Calculated properties

With ωB97M-V//ωB97X-D3(BJ), we obtain for dissociative electron capture by gaseous C<sub>2</sub>HCl<sub>3</sub> to give CHClCCl + Cl⁻ (parent molecule: trichloroethylene) (remark: not checked against measurements) a thermochemical threshold at 0 K of 0.27 eV.
Calculations on Cl atom transfer from adsorbed Al(C<sub>2</sub>H<sub>5</sub>)<sub>3</sub>Cl to the Al-terminated θ-CuAl<sub>2</sub>(001) surface, leaving Al(C<sub>2</sub>H<sub>5</sub>)<sub>3</sub>* with r2SCAN+rVV10//rev-vdW-DF2 (remark: the same calculation in rev-vdW-DF2 missed its lab check; the saddle is mainly another motion than the bond's breaking) yield an activation energy from the adsorbed reactant of 0.36 eV.